Computed values

r2SCAN meta-GGA run on tetragonal FeCoPt₂ (P4/mmm, no. 123) finished: volume per atom = 14 Å^3/atom
r2SCAN+rVV10 run on Al2GeSb2 (Pmn21) finished: volume per atom = 28 Å^3/atom
r2SCAN+rVV10 run on monoclinic ErYO₂(SeO₄) (Cc, no. 9) finished: volume per atom = 12 Å^3/atom
r2SCAN+U run on monoclinic NiV₂O₅ (Cc, no. 9) finished: volume per atom = 10 Å^3/atom
r2SCAN+U run on Co2VO4 (Cm) finished: volume per atom = 11 Å^3/atom
r2SCAN+rVV10 run on tetragonal BaCrAs (P4/nmm, no. 129) finished: volume per atom = 26 Å^3/atom
r2SCAN+rVV10 run on orthorhombic ScSbSe₂ (Pmc2₁, no. 26), spin-restricted finished: volume per atom = 27 Å^3/atom
r2SCAN+rVV10 run on monoclinic GaCl₂F (C2/m, no. 12) finished: volume per atom = 21 Å^3/atom
r2SCAN+U run on orthorhombic RbLiFe₂O₄ (Pna2₁, no. 33) finished: volume per atom = 15 Å^3/atom
r2SCAN meta-GGA run on triclinic MgPtF₅ (P1, no. 1) finished: volume per atom = 15 Å^3/atom
r2SCAN+rVV10 run on orthorhombic ordered Hf₀.₅Zr₀.₅O₂ (Cmmm, no. 65) finished: volume per atom = 13 Å^3/atom
r2SCAN+rVV10 run on tetragonal Pd₂Hg₃ (P4/nmm, no. 129) finished: volume per atom = 20 Å^3/atom